[PBEsol on HSE06 geometries] 2H-AlN, complex formed by Li replacing Al and a H interstitial, charge +1, spin 1, about Cs symmetry, nucleus: Al with 4 N at 1.87 to 1.90 Å, 1.9 Å from the atom with the most spin, mean of 4 alike (remark: the ground state is unsure; the isotropic part lacks core polarization): isotropic ²⁷Al hyperfine coupling a = -10.6 MHz, axial ²⁷Al hyperfine coupling b (A∥ = a + 2b) = 0.45 MHz
[r2SCAN on HSE06 geometries] θ-Al2O3, complex formed by F replacing O and an O vacancy defect, charge 0, spin 1/2, on the O site with 3 Al at a mean 1.83 Å and the O site with 3 Al at a mean 1.79 Å, about C1 symmetry, nucleus: Al with 2 O at 1.82 to 1.85 Å and 1 Al at 2.46 Å, with the most spin (remark: the isotropic part lacks core polarization): isotropic ²⁷Al hyperfine coupling a = 37.8 MHz, axial ²⁷Al hyperfine coupling b (A∥ = a + 2b) = 33.4 MHz